1. amorphous InGaZnO4 quenched at 3 K/ps, mean spectrum of 8 random O atoms, pristine structure from quench run 3, 1 eV line broadening, absolute energy scale set by the measured peak of ZnO: r2SCAN with half a core hole (remark: such values missed their lab check; a learned potential made the glass) O K-edge absorption onset at a cross section of 0.25 Mb 532.14 eV, centroid energy of the O K-edge absorption spectrum between 528 and 548 eV 538.99 eV, O K-edge NEXAFS peak position (1st of 2) 535.3 eV, absorption peak position E_peak at the O K edge (peak 2 of 2) 538.1 eV